Crystal, Case, Functional, Remark, Internuclear distance r between the attacked hafnium and the leaving nitrogen [angstrom], Hf···O separation of the attacked centre and the guest molecule's O [angstrom], O(molecule)–H(transferred) distance [angstrom], N···H distance (leaving atom to transferred atom) [angstrom]
amorphous phase of Hf2Si2O5N2, "reaction Hf-N + H2O → Hf-OH + H-N of one molecule with one Hf-N bond, at one 2.08 Å bond picked as typical, with the attacked Hf bonded to 5 O and 2 N, and the leaving N to 1 Si and 2 Hf at angles of 106° and 122° to the bond, in the product", r2SCAN+rVV10, a learned potential made the glass; other bonds change too; the attacked bond doesn't fully break, 2.20, 2.23, 3.76, 1.04